DFT results

Q: What does r2SCAN+rVV10 give for a surface Hf atom (bonded to 3 O and 3 F, and to N of the adsorbate; 2.6 Å below the adsorbate-free surface's top heavy atom) beside intact adsorbed HfCp(NMe2)3 on non-crystalline HfO<sub>2</sub> carrying 6.7 fluorine atoms per nm² of surface (coverage = 0.84/nm2) (remark: one small patch, and a learned potential made the glass; the surface is metastable, as it has a lower form)?
A: The minimum Hf–O bond length is 2.01 Å, the maximum bond distance r<sub>max</sub>(Hf–O) is 2.04 Å, the minimum Hf–F bond length is 2.20 Å, the maximum bond distance r<sub>max</sub>(Hf–F) is 2.31 Å and the d(Hf–N_ads) is 2.44 Å.

Task: estimate the HSE06 result for a vacancy of P in zinc-blende GaP (F-43m) (net spin 1 μB at charge 0 and 0 μB at charge -1) (remark: one charge is never the lowest (negative U); such values missed their lab check).
Answer: energy released on relaxing charge state 0 from the equilibrium geometry of charge state -1 to its own 0.46 eV, S (q = 0, from the q = -1 geometry) 39, effective vibrational quantum ħΩ at charge 0 along the generalized coordinate Q between charge states 0 and -1 11 meV, energy released on relaxing charge state -1 from the equilibrium geometry of charge state 0 to its own 0.58 eV, S (q = -1, from the q = 0 geometry) 35 and effective vibrational quantum ħΩ at charge -1 along the generalized coordinate Q between charge states 0 and -1 16 meV

Task: estimate the LDA result for Si- and Sn-codoped o-HfO<sub>2</sub> (Pca2₁), Si at 6.25% and Sn at 6.25% of the cation sublattice (σ = 0, single SQS configuration, Hf<sub>28</sub>Si<sub>2</sub>Sn<sub>2</sub>O<sub>64</sub>) (remark: the polar phase is strongly distorted).
Answer: ⟨ε^S⟩, static relative permittivity 24.5, static dielectric tensor component ε<sub>11</sub> at fixed strain, with 1 along the long axis a 18.0, b-axis static k value at fixed strain 27.1 and static dielectric constant along the polar c axis at fixed strain 28.4

Task: estimate the rev-vdW-DF2 result for SiH<sub>4</sub> on Si-terminated TaSi<sub>2</sub>(10-12) with a preadsorbed N(CH<sub>3</sub>)<sub>2</sub> density of 3.9 × 10¹⁴ cm⁻² (A = 1.53 nm²) (remark: this method missed its lab check on clean surfaces; the layer rearranges into a higher form than its reference, and a lower one may exist).
Answer: E<sub>ad</sub> (negative = bound) -0.24 eV